Calculated properties

Cs single atom on a free-standing 1H-MoSe2 monolayer with a single O-for-Se substitution in the top Se layer, at the saddle point for penetration through the sheet
functional: r²SCAN+rVV10
shortest Cs-Se distance: 2.88 Å
deformation energy of the sheet: 7.39 eV